Computed values

At the rev-vdW-DF2 level, Ge₂SbScTe₅ [P3m1] ([11-20] axis strained by +1%, remaining dimensions unchanged) shows a hole effective mass m_h* harmonically averaged over directions of 0.142 mₑ, an E(ε) − E(0) of 0.688 meV atom⁻¹ and a uniaxial stress σ (positive in tension) of 0.800 GPa.

According to DFT-PBE, GeO₈SiSn₂ [Cmmm] (ε_biax = +4.5% in the (001) plane, all other strains zero) has a mean NN distance of 1.939 Å, a min. Sn–1NN distance of 2.067 Å and a maximum first-shell bond length around tin of 2.234 Å.

According to PET-OMAD-S+D3(BJ) (machine-learned potential), Cd3SSeTe [Cc] has an atomic volume of 28 A^3/atom.

According to DFT-PBEsol, CuIn₂LiTe₄ [I-4] (biaxial ε_∥ = +2%, (001) plane) has an atomic volume of 31 A^3/atom.

According to HSE06@PBE, a 2D form of GeSe₆Sn₂ (under an in-plane biaxial strain of +6%) (remark: doubtful: the k-points may have missed a band edge, or a crossing of bands) has a calculated energy band gap of 1.4 eV.

According to DFT-PBEsol, H₃MgSn [Cmcm] (pressure: 4 GPa) has an a of 3.777 Å, a b of 12.29 Å, a unit-cell parameter c of 4.752 Å, a mass per unit volume of 4.398 g cm⁻³, a mean NN distance of 1.986 Å and a min. Sn–1NN distance of 2.179 Å.

Experiment gives BPO4 (I-4) a = 4.341, c = 6.653 Å (H0_7) and a density of 2.81 g/cm³. At the DFT-PBEsol level, cristobalite-type BPO4 [I-4] shows an a of 4.385 Å, a unit-cell parameter c of 6.674 Å, a mass per unit volume of 2.738 g cm⁻³ and a mean NN distance of 1.478 Å.

As measured, AgBr (Fm-3m) has a formation enthalpy of -99.5 kJ/mol (298 K). At the DFT (r2SCAN) level, rock-salt silver monobromide (initialized in the P21/m phase) shows an enthalpy of formation of -0.5 eV/atom.

At the DFT-PBEsol level, Au₂In₃Pd [Cmmm] (biaxial ε_∥ = -1%, (100) plane) (remark: doubtful) shows an electronic density of states near the Fermi level (within about 0.4 eV) of 0.368 states/eV per atom and an E(ε) − E(0) of 1.536 meV atom⁻¹.

At the GFN1-xTB (tight binding) level, Al₃AsP₂ [Imm2] ([001] axis strained by -2.25%, remaining dimensions unchanged) shows an E(ε) − E(0) of 3.445 meV atom⁻¹ and a uniaxial stress σ (positive in tension) of -2.311 GPa.

According to DFT (r2SCAN), a 2D form of HfS₈Zr₃ has an ionisation energy of 6.8 eV.

According to rigid-ion Morse (force field), titanium orthosilicate [Cmmm] (+4.5% [001] uniaxial strain) has an E(ε) − E(0) of 18.06 meV atom⁻¹ and a uniaxial stress σ (positive in tension) of 13.16 GPa.